crystal & symmetry & system & theory & remark & result \\
\hline
β-silicon nitride & P6$_{3}$/m & defect pair of Hf at the Si position and Hf at the Si position (Hf$_{Si}$–Hf$_{Si}$), charge -2, atom: N with 1 Si at 1.63 Å and 2 Hf at 1.99 to 2.00 Å, 2.0 Å from the defect & r²SCAN ΔSCF & such values missed their lab check & ΔE$_{B}$(N 1s) relative to the same site in the perfect lattice -2.96 eV; N 1s XPS chemical shift vs. the mean of all nitrogen sites in the defect-free crystal -2.86 eV; initial-state contribution to the N 1s core-level shift relative to the same site in the perfect crystal -2.46 eV; screening contribution to the N 1s binding-energy shift with respect to the corresponding site in the pristine crystal -0.50 eV \\
cubic gallium phosphide & - & defect pair of O at the P position and N at the P position (O$_{P}$–N$_{P}$), charge +1, atom: N with 4 Ga at 1.96 to 2.09 Å, part of the defect & PBEsol ΔSCF on r²SCAN geometries & such values missed their lab check; one k-point can split like atoms by about 0.3 eV & N 1s core-level binding energy shift relative to substitutional N on the P site in charge state 0 0.40 eV \\
bare (111)-oriented aluminum surface & - & N atom (in C2H6N; bonded to 2 C, and to Al of the surface) of reacted Sn(NMe2)4 (split into C6H18N3Sn (on Al) and C2H6N (on Al)), coverage = 0.91/nm2 & r²SCAN ΔSCF on r²SCAN+rVV10 geometries & not checked against measurements; other products may be lower & work-function-corrected N 1s binding energy shift (adsorbate-free surface Φ added) from N bonded to 2 C and Sn in tetrakis(dimethylamido)tin(IV) vapour -1.79 eV; ΔE$_{B}$(N 1s), initial-state part (vs. N bound to 2 C and Sn in gas-phase Sn(NMe2)4, adsorbate-free surface WF added) 0.14 eV; final-state (screening) part of the N 1s shift (relative to N bonded to 2 C and Sn in gaseous Sn(NMe2)4, after adding the adsorbate-free surface's work function) -1.93 eV \\
hydroxylated (001) surface of monoclinic HfO$_{2}$ with 7.6 bridging OH groups per nm² & - & N atom (in C8H26N4Zr; bonded to H, 2 C and Zr; donating an H bond to O; one of 2 alike) of reacted Zr(NMe2)4 (turned into C8H26N4Zr (with H2 from the slab, on O)), coverage = 0.95/nm2 & PBEsol ΔSCF on r²SCAN+rVV10 geometries & not checked against measurements; other products may be lower & N 1s BE shift vs. N bonded to 2 C and Zr in TDMAZ vapor 1.54 eV \\
SiO2 on Si3N4 & - & N atom (bonded to 3 Si at 1.71 to 1.78 Å; 3.2 Å from the defect's centre; 0.8 Å into the amorphous SiO2 from the interface) at an N vacancy with added Cl (charge 0; 1.9 Å into the amorphous SiO2 from the interface) in a stack & HSE06 ΔSCF & atoms' shifts narrowly missed their lab check; one small model of the interface; atoms move off their sites; includes this model's interface dipole & N 1s CLS vs. mean BE inside defect-free a-Si$_{3}$N$_{4}$ 1.62 eV \\
Mo(110) surface with a 1/2 ML (2×1) oxygen overlayer in threefold sites & - & N atom (in C8H24N4Ta; bonded to 2 C and Ta, and to Mo of the surface) of reacted Ta(NMe2)5 (split into C8H24N4Ta (on Mo and O) and C2H6N (on Mo)), coverage = 0.89/nm2 & PBEsol ΔSCF on r²SCAN+rVV10 geometries & not checked against measurements; other products may be lower & core-level N 1s binding-energy shift (relative to N bonded to 2 C and Ta in gaseous Ta(NMe2)5, a mean over 5 such atoms, after adding the adsorbate-free surface's work function) 0.95 eV \\
α-cristobalite SiO2(101) with 2.4 OSiMe3 and 2.4 OH per nm² & - & N atom (in a molecule with no bond to the surface; bonded to 2 C and Sn; accepting an H bond from O) of intact adsorbed Sn(NMe2)4, coverage 0.61 per nm² & PBEsol ΔSCF on r²SCAN+rVV10 geometries & not checked against measurements; one of several forms of this termination; at best metastable, as a reacted form is lower & nitrogen 1s binding energy minus that of nitrogen bonded to 2 carbon atoms and one tin atom in gaseous Sn(NMe2)4 -0.10 eV \\
surface-hydroxylated (0001) α-Al$_{2}$O$_{3}$ (areal density of bridging OH = 15.3 nm⁻²) & - & N atom (in a molecule with no bond to the surface; bonded to 2 C and Ta; N-C 1.44 to 1.45 Å, N-Ta 2.03 Å; one of 4 alike) of intact adsorbed Ta(NMe2)5, coverage = 0.73/nm2 & r²SCAN ΔSCF on r²SCAN+rVV10 geometries & not checked against measurements & core-level N 1s binding-energy shift relative to N bonded to 2 C and Ta in gaseous Ta(NMe2)5, a mean over 4 such atoms -0.77 eV; initial-state N 1s chemical shift relative to N bonded to 2 C and Ta in gaseous PDMAT, averaged over 4 such sites -0.10 eV; ΔE$_{FS}$(N 1s) relative to N bonded to 2 C and Ta in gaseous Ta(NMe2)5, mean over 4 such atoms -0.67 eV \\
c-boron nitride & - & defect pair of a N vacancy and Mg at the B position (V$_{N}$–Mg$_{B}$), charge +2, atom: N with 3 B at 1.50 to 1.52 Å and 1 Mg at 1.90 Å, 1.9 Å from the defect & PBEsol ΔSCF on r²SCAN geometries & such values missed their lab check & binding-energy shift of the N 1s photoemission peak from its position in the defect-free material -0.48 eV \\
hexagonal La$_{2}$O$_{3}$ with a bare (0001) surface & - & N atom (bonded to 2 C and Hf) of intact adsorbed Hf(NMe2)4, coverage = 0.83/nm2 & PBEsol ΔSCF on r²SCAN+rVV10 geometries & not checked against measurements; a little less sure, as it converged slowly & N 1s binding energy shift relative to N bonded to 2 C and one Hf in gas-phase TDMAH -1.21 eV \\
Cl-covered Si(100)-p(2×1) with all dimers doubly occupied (one Cl per dimer Si) & - & N atom (in C6H18AlN3; bonded to 2 C and Al; one of 2 alike) of reacted Al(NMe2)3 (turned into C6H18AlClN3 (with Cl from the slab, on Si)), coverage = 0.85/nm2 & r²SCAN ΔSCF on r²SCAN+rVV10 geometries & not checked against measurements; other products may be lower & ΔE$_{B}$(N 1s) relative to N bonded to 2 C and Al in Al(NMe2)3(g) -1.19 eV; initial-state part of the N 1s shift (relative to N bonded to 2 C and Al in gaseous Al(NMe2)3) 0.00 eV; final-state (screening) part of the N 1s shift (relative to N bonded to 2 C and Al in gaseous Al(NMe2)3) -1.19 eV \\
wurtzite GaN & P63mc & Be on Ga's site next to interstitial Be, charge +1, atom: N with 2 Be at 1.77 to 1.85 Å and 3 Ga at 2.01 to 2.05 Å, 1.8 Å from the defect & r²SCAN ΔSCF & such values missed their lab check & binding-energy shift of the N 1s photoemission peak from its position in the defect-free material 0.74 eV; initial-state contribution to the N 1s core-level shift relative to the perfect crystal 0.74 eV; final-state contribution to the N 1s core-level shift relative to the perfect crystal 0.00 eV \\
TaN(001)–amorphous Al$_{2}$O$_{3}$–TaN(001) junction with O added at an areal density of 4.8 nm⁻² & - & N atom (bonded to 6 Ta at 2.19 to 2.29 Å; 3.1 Å from the defect's centre; 2.3 Å into the electrode from the electrode's outer plane) at an N vacancy (in the electrode's outer plane) in a stack & PBEsol ΔSCF on r²SCAN geometries & atoms' shifts narrowly missed their lab check; one small model of the interface; the stack has a lower, rebuilt form & ΔBE (N 1s, same atom, with defect minus without) -0.33 eV; initial-state N 1s binding energy shift relative to the same atom in the defect-free structure -0.23 eV; final-state contribution to the N 1s core-level shift relative to the same atom without the defect -0.10 eV \\
a-InGaZnO$_{4}$ functionalized with OH at 6.9 groups/nm² & - & N atom (bonded to 2 C and Si) of intact adsorbed SiH2(NEt2)2, coverage = 0.43/nm2 & HSE06 ΔSCF on r²SCAN+rVV10 geometries & not checked against measurements; one small patch, and a learned potential made the glass; the surface is metastable, as it has a lower form; at best metastable, as a reacted form is lower; a bond of the surface opens & N 1s ΔE$_{B}$ vs. gas-phase BDEAS N bonded to 2 C and Si -1.03 eV \\
hydroxyl-terminated beta-Ga$_{2}$O$_{3}$ (010) surface carrying 5.8 OH/nm² at terminal sites and 5.8 OH/nm² at bridging sites & - & N atom (in C8H26HfN4; bonded to 2 C and Hf; one of 2 alike) of reacted Hf(NMe2)4 (turned into C8H26HfN4 (with H2 from the slab, on O)), coverage = 0.73/nm2 & r²SCAN ΔSCF on r²SCAN+rVV10 geometries & not checked against measurements; other products may be lower & N 1s binding energy shift relative to N bonded to 2 C and one Hf in gas-phase TDMAH -0.10 eV; initial-state term of ΔE$_{B}$(N 1s), referenced to N coordinated to 2 C and Hf in the free Hf(NMe₂)₄ molecule 0.73 eV; final-state contribution to the N 1s binding energy shift relative to N bonded to 2 C and Hf in gas-phase Hf(NMe2)4 -0.83 eV \\
clean (001) face of TiSi$_{2}$ in the C54 structure & - & N atom (bonded to 2 C and Ta) of intact adsorbed Ta(NtBu)(NEt2)3, coverage = 0.64/nm2 & PBEsol ΔSCF on r²SCAN+rVV10 geometries & not checked against measurements; the thin slab distorts; the surface is metastable, as it has a lower form; partly dissociated, with a bond stretched by over 18%; at best metastable, as a reacted form is lower; a bond of the surface opens; a charge-transfer final state, so the main line may lie higher & core-level N 1s binding-energy shift (relative to N bonded to 2 C and Ta in gaseous Ta(NtBu)(NEt2)3, after adding the adsorbate-free surface's work function) -0.98 eV \\